Computed values

When a Cl atom (in Cl3Ge; bonded to Ge; accepting an H bond from O; one of 3 alike) of reacted GeCl4 (split into Cl3Ge (on Si) and Cl (on Si)) on OH- and H-passivated Si(100)-2×1 (one of each per dimer, OH lining one side of the row and H the other) (coverage 0.85 per nm²) is calculated with r2SCAN+rVV10 (remark: the surface is metastable, as it has a lower form; includes a rearrangement of the slab; other products may be lower), the bond length Cl-Ge is 2.17 Å, the hydrogen-bond length from H to its acceptor (accepted from O) is 2.22 Å and the height above the adsorbate-free surface's top heavy atom is 1.4 Å.
When interstitial Ta in rhombohedral LaAlO3 (R-3c) is calculated with r²SCAN (remark: the spin is unsure; a lower state may be missing; this charge state isn't settled), the local moment on the Ta atom (charge +2, in its PAW sphere) is 0.55 μB, the local moment on the Ta atom (charge +1, in its PAW sphere) is 1.05 μB and the local moment on the Ta atom (charge 0, in its PAW sphere) is 0.52 μB.